DFT results

| Compound | Symmetry | System | Functional | Mean outward shift of the defect site's first shell of neighbours [Å] | Largest shift of a host atom [Å] |
|---|---|---|---|---|---|
| GaAl7N8 | Cm | neutral Al vacancy (site 6 of 7), 32-atom cell | DFT (LDA) | 0.208 | 0.234 |